## Cu₄FeS₄ [I-42m], (001) face
r2SCAN results
ΔE_O* (r2SCAN): 2.292 eV

## Hf2S [P63/mmc], (10-11) surface
r2SCAN+rVV10 results
surface formation energy: 2.16 J m⁻²

## Ba2Cu2HfSe5 [C2/m]
r2SCAN results
formation enthalpy: -1.50 eV per atom

## Mo₂O₅ [I-4], (110) face
r2SCAN results
work function Φ: 5.11 eV

## MnFeGa₂ [I4/mmm]
r2SCAN results
rigidity modulus: 56 GPa
E-modulus: 145 GPa

## Cu2B2SeS3 [C2], (11-1) surface
r2SCAN results
surface formation energy: 0.32 J m⁻²

## InSe3 [P1]
DD-r2SCANH with spin-orbit coupling results
calculated band gap: 1.54 eV

## Pb₂Cu₄CdZnS₈ [P-42m]
HSE06 results
calculated band gap: 0.00 eV

## CaZnF4 [I41/a], (001) surface
r2SCAN+rVV10 results
electron affinity χ from a semilocal functional: 2.99 eV
semi-local DFT ionization potential (IP): 9.03 eV

## Sc₂Co₁₂Si₇ [P-6]
r2SCAN results
formation enthalpy: -0.47 eV per atom

## MnSn₁₅Te₁₆ [Im-3m], (100) face
r2SCAN+rVV10 results
surface formation energy: 0.35 J m⁻²

## Zn₃TeSe₂ [Cc], interstitial C atom
the study of a defect (r2SCAN+rVV10, against HSE06's band edges) results
ΔE_f of the defect at midgap under optimal growth conditions for its formation: 5.17 eV
interstitial formation energy at mid-gap (elemental reference): 5.17 eV